Calculated properties

## CrO6TeTm (space group P-31c, no. 163)
r²SCAN+rVV10 results
remark: 4f moments left out
maximum local magnetic moment: 2.39 μB
μ0M: 0.00 T
energy gain of the FM state over the most stable alternative spin configuration: -9 meV per magnetic atom